Task: estimate the hybrid DFT (HSE06) result for the Zn_Al–Hf_Al complex in w-AlN (charge -1, spin 1/2, about Cs symmetry, nucleus: N with 4 Al at 1.87 to 1.90 Å, 3.66 Å from the atom with the most spin, mean of 2 alike).
Answer: principal component of A(¹⁴N) with the smallest absolute value 12.9 MHz, nitrogen-14 hyperfine interaction tensor eigenvalue with the middle absolute value 13.0 MHz, A(¹⁴N) principal value (largest in magnitude) 16.0 MHz and core-polarization correction to the ¹⁴N Fermi-contact hyperfine coupling -0.58 MHz

Q: What does hybrid DFT (HSE06) give for B on N's site next to O on N's site in h-BN (P63/mmc) (at the measured lattice, charge 0, spin 1/2, about C1 symmetry, nucleus: N with 3 B at 1.44 to 1.45 Å, 3.25 Å from the atom with the most spin)?
A: The principal component of A(¹⁴N) with the smallest absolute value is 2.49 MHz, the nitrogen-14 hyperfine interaction tensor eigenvalue with the middle absolute value is 2.55 MHz, the A(¹⁴N) principal value (largest in magnitude) is 5.06 MHz and the core-polarization correction to the ¹⁴N Fermi-contact hyperfine coupling is -0.69 MHz.